DFT results

TM gives rhombohedral Mo1 V4 (R-3m, no. 166) (P = 16 GPa) a volume of 13 Å³ per atom.

r2SCAN+rVV10 gives tetragonal Cr3 Sb8 W1 (P422, no. 89) ((110)-plane biaxial strain: -1.2%) a volume of 21 Å³ per atom.

TPSS predicts that tetragonal Ga1 In2 Zr1 (I4/mmm, no. 139) (P = 1.5 GPa) has a volume of 20 Å³ per atom.

BEEF-vdW predicts that TaMn4Ru (F-43m) has a volume of 12 Å³ per atom.

PBEsol predicts that rhombohedral Cd3 Hg4 Se2 Te5 (R3m, no. 160) has a volume of 33 Å³ per atom.

r2SCAN gives tetragonal Mo1 N1 V1 (P4/nmm, no. 129) a volume of 11 Å³ per atom.

PET-OMat-S (machine-learned potential) predicts that hexagonal Mo1 Pd3 (P63/mmc, no. 194) has a volume of 15 Å³ per atom.

HSE06 gives CeCuAl3 (Fmm2) (remark: doubtful) a volume of 19 Å³ per atom.

HSE06 predicts that Ba2MgCd3Sb4 (C222) has a volume of 31 Å³ per atom.

PET-OMat-S (machine-learned potential) gives YTi2Fe3 (P4/mmm) a volume of 15 Å³ per atom.

r2SCAN predicts that trigonal Ba1 H1 In1 Sn1 (P3m1, no. 156) has a volume of 27 Å³ per atom.

r2SCAN predicts that orthorhombic Co1 Mn1 Ni4 (Pmm2, no. 25) (P = 20 GPa) has a volume of 10 Å³ per atom.